Calculated properties

An interstitial W atom (W$_{\mathrm{i}}$) in 1T-HfS$_{2}$ was studied in HSE, where its shortest W–S bond length, q = +4 equals 2.44 Å, its shortest W–S bond length, q = +3 equals 2.48 Å, its shortest W–S bond length, q = +2 equals 2.49 Å and its shortest W–S bond length, q = +1 equals 2.49 Å.